Computed values

Formula & Functional & Common logarithm of the rate constant of the forward reaction in s⁻¹ per site, at 200 °C and unit coverages & Common logarithm of the rate constant of the forward reaction in s⁻¹ per site, at 300 °C and unit coverages & Common logarithm of the rate constant of the forward reaction in s⁻¹ per site, at 400 °C and unit coverages & 300 °C reverse rate constant per site at unit coverages, log10(k/s⁻¹) \\
\hline
elementary step (CH₃)₃CNH₂* + O* → CH₃C(CH₂)(CH₃)NH₂* + OH* on Ru(0001) & harmonic transition-state theory on RPBE//rev-vdW-DF2 & -3.9 & -1.1 & 0.9 & 5.5 \\